Simulation summary

1. La5NS4 (I4/mmm), (110) surface, 11.5 Å film: r²SCAN+rVV10 N(E) within ~0.2 eV of E_F 0.475 states/eV per atom
2. Pt₃Pd₂Cu (101̄0) (P3̄m1), slab thickness = 9.4 Å: r2SCAN N(E) within ~0.2 eV of E_F 1.457 states/eV per atom